Calculated properties

Within DFT (r2SCAN), an In atom (neighbours O at 2.05, 2.16, 2.18, 2.27 and 2.32 Å; H at 2.02 Å; nearest metal Ga at 3.06 Å; 2.02 Å from the defect) at interstitial H (charge 0; as H on metal; nearest metals In at 2.0 Å, Ga at 2.1 Å, Ga at 2.7 Å, Ga at 2.7 Å and In at 2.8 Å) in a-InGaZnO4 obtained at a quenching rate of 3 K ps⁻¹ (remark: a learned potential made the glass; the structure isn't a minimum in HSE06; this form is never the stable one in HSE06) is found to have a site-projected s spin magnetisation (PAW sphere) of -0.008 electrons, a p contribution to the atom's net spin in its projector augmented-wave (PAW) sphere of 0.002 electrons and a d spin density integrated over the atom's PAW sphere of 0.017 electrons.